Simulation summary

## tetragonal Zr₈Cr (I4/mmm, No. 139)
hybrid DFT (HSE06) results
electronic DOS in a window of about ±0.2 eV centered on the Fermi energy: 1.066 states/eV per atom

## Pd6AuCu (P4/mmm)
EAM (force field) results
compression modulus: 181 GPa

## monoclinic V₂ReS₆ (Cm, No. 8), -1.5% uniaxial strain along [010]
r2SCAN+D3(BJ) results
a: 5.447 Å
unit-cell parameter b: 9.261 Å
cell parameter along the c axis: 6.221 Å
ρ: 5.309 g/cm^3
mean nearest-neighbour distance: 2.328 Å
shortest V–neighbor distance in the first coordination shell: 2.323 Å

## trigonal Nb₂ZrSeTe₅ (P3m1, No. 156), +1.2% biaxial strain in the (0001) plane
rev-vdW-DF2 results
atomic volume: 27.1 Å^3/atom